## Ta2NbN3 (10-10) (P-62m), 4.5 Å film
DFT-PBEsol results
mean nearest-neighbour (NN) spacing: 2.003 Å
distance between the top and bottom atomic planes of the slab: 3.415 Å
minimum interatomic distance: 1.992 Å

## ordered GaSe0.5S0.5 (P63mc), sulfur-site arsenic, under -1.5% of biaxial strain in the (0001) plane, 1 in 8
PW91 results
remark: doubtful: it includes the strain energy of another functional's geometry
ΔE_sub: 2.01 eV

## HfSnS3Se (P3m1), Br substituting for S (site 2 of 3), 1 in 12
PBE+D3(BJ) results
remark: doubtful
total magnetic moment per cell: 0.331 μ_B
largest local spin magnetic moment μ_spin: 0.048 μ_B

## Sc2SeTe2 (R-3m), sheet, 3 layers
DFT (LDA) results
density of states within about 0.2 eV of the Fermi energy: 0.125 states/eV per atom